DFT results

Q: What does DFT-PBEsol give for a Mn adatom on Au(111) (remark: the same calculation in r2SCAN+rVV10 missed its lab check on barriers)?
A: The adatom migration barrier for hopping in the most favorable direction is 0.079 eV and the activation energy for adatom exchange with a surface atom is 0.739 eV.

Q: What does DFT-PBEsol give for a single W adatom on the Mo_0.75Au_0.25 top layer of Mo(110) (remark: not checked against measurements; the adatom is metastable, as it's lower once it enters or rearranges the surface; the added element's arrangement is assumed)?
A: The adatom migration barrier for hopping in the most favorable direction is 1.506 eV and the activation energy for adatom exchange with a surface atom is 0.924 eV.

Q: What does r²SCAN+rVV10 give for an individual silver atom adsorbed on the (111) surface of rhodium under an equibiaxial compressive strain of 1.5% (remark: not checked against measurements; the slab's magnetism may be an artefact)?
A: The adatom migration barrier for hopping in the most favorable direction is 0.080 eV.

Q: What does r²SCAN+rVV10 give for a single W adatom on Al(111) with Ge in a quarter of its top layer (remark: not checked against measurements; the adatom is metastable, as it's lower once it enters or rearranges the surface; it may sink or react before it hops; functionals disagree on its spin; the added element's arrangement is assumed)?
A: The adatom migration barrier for hopping in the most favorable direction is 0.372 eV and the activation energy for adatom exchange with a surface atom is 0.029 eV.

Task: estimate the rev-vdW-DF2 result for a single Rh atom adsorbed on monolayer 1T-SnS2 (remark: the same calculation in r2SCAN+rVV10 missed its lab check on barriers).
Answer: adatom migration barrier for hopping in the most favorable direction 1.615 eV

Task: estimate the r²SCAN+rVV10 result for a single Sn adatom on Cu(110) (remark: this method missed its lab check on barriers).
Answer: adatom migration barrier for hopping in the most favorable direction 0.262 eV, hopping diffusion barrier E_hop along the next-easiest direction after the easiest 1.279 eV and activation energy for adatom exchange with a surface atom 0.339 eV

Q: What does r²SCAN+rVV10 give for a lone Al atom adsorbed on Ag(111) with both in-plane lattice constants expanded by 1.5% (remark: not checked against measurements)?
A: The adatom migration barrier for hopping in the most favorable direction is 0.059 eV and the activation energy for adatom exchange with a surface atom is 0.615 eV.

Q: What does rev-vdW-DF2 give for a lone rhodium adatom on monolayer MoTe2 (remark: the same calculation in r2SCAN+rVV10 missed its lab check on barriers)?
A: The adatom migration barrier for hopping in the most favorable direction is 0.881 eV.

Task: estimate the RPBE result for a single W adatom on the Ru_0.75Sb_0.25 top layer of Ru(0001) (remark: not checked against measurements; the adatom is metastable, as it's lower once it enters or rearranges the surface; it may sink or react before it hops; the added element's arrangement is assumed).
Answer: adatom migration barrier for hopping in the most favorable direction 1.296 eV and activation energy for adatom exchange with a surface atom 0.983 eV

Q: What does DFT-PBEsol give for an isolated Na adatom on Cl-covered Si(111) (Cl bound 1:1 to the top-layer Si atoms) (remark: the same calculation in r2SCAN+rVV10 missed its lab check on barriers)?
A: The adatom migration barrier for hopping in the most favorable direction is 0.143 eV.

Task: estimate the r²SCAN+rVV10 result for a single In adatom on bare tetragonal W2N(001), of the β-Mo2N type (remark: this method missed its lab check on barriers; the slab's magnetism may be an artefact; the surface is metastable, as it has a lower form).
Answer: adatom migration barrier for hopping in the most favorable direction 0.732 eV

Task: estimate the HSE06//r²SCAN+rVV10 result for a lone niobium adatom on monolayer WS2 (remark: the same calculation in r2SCAN+rVV10 missed its lab check on barriers; the adatom is metastable, as it's lower once it enters or rearranges the surface).
Answer: adatom migration barrier for hopping in the most favorable direction 0.601 eV